Within harmonic transition-state theory on optB88-vdW//rev-vdW-DF2, the reaction AlCl* → Al* + Cl* on Al-terminated Al3Ta(110) (remark: the same calculation in rev-vdW-DF2 missed its lab check on barriers; the saddle is mainly another motion than the bond's breaking) is found to have a log₁₀ of the forward rate constant k$_f$ (s⁻¹) at 200 °C of 11.0, a log₁₀ of the forward rate constant k$_f$ (s⁻¹) at 300 °C of 11.3, a log₁₀ of the forward rate constant k$_f$ (s⁻¹) at 400 °C of 11.5, a log₁₀(k_−1/s⁻¹), reverse step, per site with θ = 1 for each reacting adsorbate, T = 300 °C of 8.9 and a log10 of the probability of reaction per surface impingement from the gas at 300 °C of 0.0.

gaseous TeO2Br2 (name: dibromodioxotellurium) was studied in PBE0-D3(BJ)//ωB97X-D3(BJ) (remark: not checked against measurements), where its vertical ionization energy equals 11.13 eV, its adiabatic ionization energy equals 10.57 eV, its VEA equals 2.57 eV, its adiabatic electron affinity (EA_a) equals 3.79 eV and its VDE of the anion equals 4.55 eV.

An O atom (bonded to 3 In and 1 Ga; 2.94 Å from the defect) at interstitial H (charge -1; as a hydroxyl; nearest metals In at 2.4 Å, Zn at 2.5 Å, Ga at 2.6 Å, Zn at 2.9 Å and In at 3.0 Å) in a-InGaZnO$_4$ was studied in HSE06 on r²SCAN geometries (remark: such values missed their lab check; a learned potential made the glass; the structure isn't a minimum in HSE06; it may ionize in a larger cell; metals trap two of the electrons, and in HSE06 such forms are almost never as stable as charge +1), where its C_Q(¹⁷O) equals 3.96 MHz.

Within harmonic transition-state theory on RPBE//rev-vdW-DF2, the elementary step *Ni(acac)2 → *Ni(acac) + *acac on the Ni(111) facet (acac: acetylacetonate) (remark: close to its periodic image, so may depend on the cell's size; no saddle, and the path may rise further) is found to have a log₁₀(k_−1/s⁻¹), reverse step, per site with θ = 1 for each reacting adsorbate, T = 300 °C of 2.5 and a log10 of the probability of reaction per surface impingement from the gas at 300 °C of -22.4.

a freestanding ZrO$_2$ membrane with (001) faces and 8 cation layers, derived from the polar oIII polymorph (Pca2_1) (polar c axis, 2 O replaced by 2 F apiece on each surface per 27 Å² cell, faces labeled by the as-cut polarization) was studied in r²SCAN on r²SCAN+rVV10 geometries (remark: not checked against measurements), where its polymorph energy of the bulk from which the slab was cut, measured from the monoclinic (P21/c) bulk equals 50.0 meV per cation.

Hg$_{\mathrm{Si}}$ in zincblende SiGe (an ordered alloy, charge -2, atom: Ge with 3 Si at 2.37 Å and 1 Hg at 2.51 Å, 2.5 Å from the defect) was studied in PBEsol ΔSCF on r²SCAN geometries (remark: such values missed their lab check; one k-point can split like atoms by about 0.3 eV), where its ΔE$_B$(Ge 2p) relative to the perfect crystal equals -1.03 eV.

An O atom (bonded to 1 In and 3 Zn at 1.96 to 2.14 Å) in amorphous indium gallium zinc oxide with an atomic ratio of In:Ga:Zn = 2:1:3 (no defects, quench #1) was studied in r2SCAN (remark: such values missed their lab check; a learned potential made the glass), where its C_Q(¹⁷O) equals -2.01 MHz and its quadrupolar asymmetry parameter η$_Q$ equals 0.35.

An O atom (bonded to 1 Ga and 2 Zn; 2.60 Å from the defect) at an O vacancy holding two H (charge +2; as one H on metal and a hydroxyl; the missing O was bonded to 1 In, 1 Ga and 2 Zn; nearest metals Ga at 1.9 Å, Zn at 2.0 Å, Zn at 2.2 Å, In at 3.1 Å and Ga at 3.5 Å) in amorphous In-Ga-Zn oxide (In:Ga:Zn = 1:3:6) was studied in LAK on r²SCAN geometries (remark: such values missed their lab check; a learned potential made the glass; the sign means little, as η is near 1), where its C_Q(¹⁷O) equals -2.67 MHz.

Within RPBE//rev-vdW-DF2, the reaction Cu(cod)* → Cu(cyclo[CH2CH2CHCHCH2CHCHCH])* + H* on Al-terminated θ-CuAl2(001) (cod: 1,5-cyclooctadiene) (remark: this method puts whole depositions too far uphill) is found to have a reaction energy at infinite separation of the adsorbed species of 0.19 eV.

The reaction [C5H4N]* + MoCl5 → Cl* + [C5H4N]MoCl4* at a full inhibitor layer of pyridine (bound by pyridine → C5H4N* + ½ H2; 4.5 per nm²) on clean TiN(100) surface (1.78 nm² supercell) was studied in optB88-vdW//r²SCAN+rVV10 (remark: not checked against measurements; a structure isn't fully relaxed; from a constrained structure, not a true saddle; its electronic state is in doubt; the adsorbed precursor is ionized, so this holds only at about one per cell), where its activation energy from the adsorbed state equals 3.89 eV.

Within r²SCAN-D4//ωB97X-D3(BJ), the gas-phase dissociative electron attachment e⁻ + GaCl(NEtMe) → GaCl + NEtMe⁻ (remark: not checked against measurements) is found to have a thermochemical threshold at 0 K of 0.34 eV.

an isolated pair of neutral Rh and W atoms (lowest electronic state found, relative to the separate atoms) was studied in scalar-relativistic MP2 (remark: not checked against measurements; less sure, as one determinant describes the pair poorly), where its pair potential V(r) at r = 1 Å equals 223.4 eV.